DFT results

With r²SCAN on r²SCAN+rVV10 geometries, we obtain for a Sn atom (in C6H18N3Sn; bonded to 3 N, and to O of the surface) of the adsorbed product of the step O-H* + Sn(NMe2)4 → O-Sn(NMe2)3* + HNMe2 on Si(100)-2×1 surface saturated with H–Si–Si–OH dimers, all oriented the same way within a row (coverage 0.85 × 10¹⁴ cm⁻²) (remark: the surface is metastable, as it has a lower form; the product may have lower forms; less sure, as electrons probably drifted into a level that the hole pulls down) a q_Bader(Sn) with the core hole (hole charge included) of 2.39 e and an increase in the adsorbate's Bader electron population with the core hole (an overestimate of the charge transfer) of 0.24.

Calculations on Sn diffusing interstitially in N3Nb4 (space group I4/mmm, no. 139) with r2SCAN meta-GGA yield a Bader charge of Sn in the lowest-energy configuration of -0.55 e, a Sn magnetic moment in the lowest-energy configuration of 0 μ_B, a relaxation volume in the lowest-energy state of 21.9 Å³, a shortest Sn–Nb interatomic distance in the most stable configuration of 2.50 Å and a shortest Sn–N interatomic distance in the most stable configuration of 3.04 Å.

With r2SCAN meta-GGA, we obtain for a Sn substitutional on Hf neighboring a Sn substitutional on Hf (SnHf–SnHf) in monoclinic HfO2 (space group P21/c, no. 14) (charge -2, atom: Sn with 7 O at 2.16 to 2.63 Å, part of the defect) a Sn Bader charge q (ground state) of 1.54 e.

With r2SCAN meta-GGA, we obtain for a Mg substitutional on In neighboring a Sn substitutional on In (MgIn–SnIn) in InP (charge 0, atom: Sn with 4 P at 2.50 to 2.53 Å, part of the defect) a Sn Bader charge q (ground state) of 1.01 e.

Calculations on vacancy-mediated Sn diffusion in IrSi (space group Pnma, no. 62) (Si-site species + V_Si pair, cell setting with b < a < c) with r2SCAN meta-GGA yield a Bader charge of Sn in the lowest-energy configuration of 0.91 e, a Sn magnetic moment in the lowest-energy configuration of 0 μ_B, a relaxation volume in the lowest-energy state of 3.9 Å³, a shortest Sn–Ir interatomic distance in the most stable configuration of 2.58 Å and a shortest Sn–Si interatomic distance in the most stable configuration of 2.73 Å.

Calculations on Sn on Au's site at the coherent twin boundary on (111) in Au (space group Fm-3m, no. 225) with r²SCAN (VASP) yield a tin Bader net charge at the nearest site to the fault plane of 0.9 e, a closest tin–gold contact at the position nearest the plane of the fault of 2.941 Å, an off-site shift Δr(Sn) at the site closest to the fault of 0.00 Å, a QTAIM charge of Sn at a site remote from the fault of 0.9 e, a shortest Sn–Au bond length far from the fault of 2.939 Å and a distance of the Sn atom from its ideal site in the bulk-like region far from the fault of 0.00 Å.

With r2SCAN meta-GGA, we obtain for a Sn substitutional on Ni (SnNi) in Ni2Si (space group Pnma, no. 62) (most favorable crystallographically distinct site) a net Bader charge of tin of 0.60 e, a μ(Sn) of 0 μ_B, a relaxation volume ΔV_rel of 13.2 Å³, a d_min(Sn-Ni) of 2.53 Å and a d_min(Sn-Si) of 2.61 Å.

Calculations on Sn diffusing interstitially in NW (space group Pm-3m, no. 221) with r2SCAN meta-GGA yield a Bader charge of Sn in the lowest-energy configuration of 1.48 e, a Sn magnetic moment in the lowest-energy configuration of 0 μ_B, a relaxation volume in the lowest-energy state of 12.7 Å³ and a shortest Sn–N interatomic distance in the most stable configuration of 2.12 Å.

Calculations on a Sn atom (bonded to 3 Cl, and to 2 O of the surface) of intact adsorbed SnCl4 on bare, unpassivated (0001) surface of the α polymorph of Al2O3 (coverage 0.73 × 10¹⁴ cm⁻²) with r²SCAN on r²SCAN+rVV10 geometries (remark: partly dissociated, with a bond stretched by over 18%; at best metastable, as a reacted form is lower; less sure, as electrons probably drifted into a level that the hole pulls down) yield a q_Bader(Sn) with the core hole (hole charge included) of 2.33 e and an increase in the adsorbate's Bader electron population with the core hole (an overestimate of the charge transfer) of 0.37.

With r2SCAN meta-GGA, we obtain for BaO3Sn (space group Pm-3m, no. 221) (ideal cubic perovskite) a Bader charge of Sn on the site beside 6 O of 2.57 e, a Bader charge of O on the site beside 2 Sn of -1.38 e and a Bader charge of Ba on the site beside 12 O of 1.58 e.

With r2SCAN meta-GGA, we obtain for vacancy-mediated Sn diffusion in CNb (space group Fm-3m, no. 225) (substituting for C, as a complex with a vacant C site) a Bader charge on Sn at the saddle point of -0.15 e, a magnetic moment of Sn at the transition state of 0 μ_B, a relaxation volume at the saddle point of 24.0 Å³, a minimum Sn-C distance at the transition state of 2.09 Å and a minimum Sn-Nb distance at the transition state of 2.52 Å.

Calculations on an added Sn atom in Ni3Si (space group Pm-3m, no. 221) (occupying a Ni site after displacing its Ni atom) with r2SCAN meta-GGA yield a net Bader charge of tin of 0.68 e, a μ(Sn) of 0 μ_B, a relaxation volume ΔV_rel of 29.3 Å³, a d_min(Sn-Ni) of 2.53 Å and a d_min(Sn-Si) of 2.73 Å.

With r²SCAN on r²SCAN+rVV10 geometries, we obtain for a Sn atom (in C6H18N3Sn; bonded to 3 N, and to 2 O of the surface) of the adsorbed product of the step Sn(NMe2)4 → Sn(NMe2)3* + NMe2* on bare wurtzite ZnO(10-10) (coverage 0.75 per nm²) (remark: the product may have lower forms) a ground-state q_Bader(Sn) of 2.20 e, a q_Bader(Sn) with the core hole (hole charge included) of 2.38 e and an increase in the adsorbate's Bader electron population with the core hole (an overestimate of the charge transfer) of 0.36.

With r2SCAN meta-GGA, we obtain for tin interstitial in amorphous LaAlO3 (in the +4 charge state, mean over the most stable site of each cell) (remark: a learned potential made the glass) a Sn Bader charge of 2.50 e and a net spin moment of 0.0 μ_B.

With r2SCAN meta-GGA, we obtain for vacancy-mediated Sn diffusion in AlOs (space group Pm-3m, no. 221) (substituting for Al, as a complex with a vacant Al site) a Bader charge on Sn at the saddle point of 0.83 e, a magnetic moment of Sn at the transition state of 0 μ_B, a relaxation volume at the saddle point of 8.1 Å³, a minimum Sn-Os distance at the transition state of 2.63 Å and a minimum Sn-Al distance at the transition state of 3.02 Å.